We ran PBEsol+D3(BJ) on Ba2MgO3 in P-3m1, no. 164 and found that its harmonic mean of the directional hole effective masses is 0.986 m₀.
When SrMg4S2O3 in Cm, no. 8 is calculated with GGA-PBEsol (remark: doubtful), the harmonic mean of the directional hole effective masses is 0.951 m₀.
When MgAlGaSnAs4 in I-4, no. 82 is calculated with TM, the harmonic mean of the directional hole effective masses is 0.200 m₀ and the alloy formation enthalpy from the I-42m parent compounds MgGa2SnAs4 and MgAl2SnAs4 is 1.066 meV per atom.
When La2Ti2O7 in C2/m, no. 12 is calculated with r²SCAN+D3(BJ)-ATM (remark: doubtful), the harmonic mean of the directional hole effective masses is 1.591 m₀.